Q: What does DFT-r2SCAN give for AgAuAl (space group Cmmm)?
A: The N(E) within ~0.4 eV of EF is 0.229 states/eV per atom and the ΔE vs. Fmm2 order is 19.18 meV/atom.

Task: estimate the vdW-DF-C09 result for AlP5N5As (space group No. 187).
Answer: N(E) within ~0.4 eV of EF 0.447 states/eV per atom

Q: What does DFT-r2SCAN give for MnFePdNi9 (space group No. 99)?
A: The N(E) within ~0.4 eV of EF is 0.789 states/eV per atom, the spin polarization near the Fermi level is -58.75 % and the largest local magnetic moment (spin contribution) is 3.601 μB.

Q: What does r2SCAN+rVV10 give for ordered VMn2Ge0.5Si0.5 (space group No. 123) (P4/mmm configuration, 100% heteroatomic pairs) (remark: doubtful)?
A: The N(E) within ~0.4 eV of EF is 0.484 states/eV per atom, the spin polarization near the Fermi level is -94.39 % and the largest local magnetic moment (spin contribution) is 0.926 μB.

Q: What does SG4 give for Pd9AuSn2 (space group P-3m1)?
A: The N(E) within ~0.4 eV of EF is 0.524 states/eV per atom.

Q: What does DFT-r2SCAN give for Ir2CoPdSi2 (space group No. 156)?
A: The N(E) within ~0.4 eV of EF is 0.492 states/eV per atom, the spin polarization near the Fermi level is -23.11 % and the largest local magnetic moment (spin contribution) is 1.637 μB.

Task: estimate the DFT-r2SCAN result for anticotunnite dimagnesium silicide (uniaxially strained by +0.8% along [001]).
Answer: N(E) within ~0.4 eV of EF 0.167 states/eV per atom, strain energy 0.473 meV/atom and uniaxial tensile stress (negative in compression) 0.999 GPa

Q: What does OFR2 give for ordered Ba0.5Sr0.5AuSi (space group No. 187)?
A: The N(E) within ~0.4 eV of EF is 0.585 states/eV per atom.

Task: estimate the DFT-r2SCAN result for ordered SnS0.25Se1.5Te0.25 (space group No. 156).
Answer: N(E) within ~0.4 eV of EF 0.132 states/eV per atom

Q: What does DFT (LDA) give for Ta15Ru (space group Pm-3m)?
A: The N(E) within ~0.4 eV of EF is 1.177 states/eV per atom.

Q: What does DFT (LDA) give for Fe3Pt2Pd (space group P4/mmm) (spins parallel)?
A: The N(E) within ~0.4 eV of EF is 0.795 states/eV per atom, the spin polarization near the Fermi level is -34.22 % and the largest local magnetic moment (spin contribution) is 2.816 μB.

Task: estimate the SCAN+rVV10 result for Ga6PSb5 (space group Pmmm) (on the lattice of In6PSb5) (remark: doubtful: the cells may differ in a second way, such as a distortion that only some of them made, so their differences needn't come from the stated change).
Answer: N(E) within ~0.4 eV of EF 0.447 states/eV per atom

Task: estimate the BLYP result for Cs3WO8 (space group No. 121).
Answer: N(E) within ~0.4 eV of EF 0.400 states/eV per atom

Q: What does DFT-r2SCAN give for YFeZn5 (space group No. 123) (remark: not the ground state)?
A: The N(E) within ~0.4 eV of EF is 0.612 states/eV per atom and the largest local magnetic moment (spin contribution) is 2.725 μB.

Task: estimate the DFT (LDA) result for B2 cobalt monosilicide (without spin polarization).
Answer: N(E) within ~0.4 eV of EF 0.921 states/eV per atom

Q: What does DFT-PBEsol give for Mo10Si6C (space group No. 162)?
A: The N(E) within ~0.4 eV of EF is 0.780 states/eV per atom.

Task: estimate the vdW-DF2 result for FeIrN4 (space group No. 18).
Answer: N(E) within ~0.4 eV of EF 0.456 states/eV per atom

Task: estimate the DFT-r2SCAN result for Mo5Ge3 (space group No. 140).
Answer: N(E) within ~0.4 eV of EF 0.634 states/eV per atom

Task: estimate the optB88-vdW result for Ba5YC6 (space group No. 12) (uniaxially strained by -0.75% along [010]).
Answer: N(E) within ~0.4 eV of EF 1.123 states/eV per atom

Task: estimate the r2SCAN+D3(BJ) result for NbO3 (space group No. 11).
Answer: N(E) within ~0.4 eV of EF 0.107 states/eV per atom

Task: estimate the DFT-HSE06 result for Pt6Cu8SnPb (space group No. 2) (ε_biax = -1.5% in the (001) plane, all other strains zero).
Answer: N(E) within ~0.4 eV of EF 0.230 states/eV per atom

Q: What does WC give for Nb3Si5C8 (space group No. 156) (ε = +2.4% along [1-100], all other strain components zero)?
A: The N(E) within ~0.4 eV of EF is 0.347 states/eV per atom.

Task: estimate the DFT-r2SCAN result for TaTiRu10 (space group No. 47).
Answer: N(E) within ~0.4 eV of EF 0.970 states/eV per atom

Task: estimate the DFT-r2SCAN result for Pu3Al (space group No. 99).
Answer: N(E) within ~0.4 eV of EF 1.349 states/eV per atom and largest local magnetic moment (spin contribution) 4.463 μB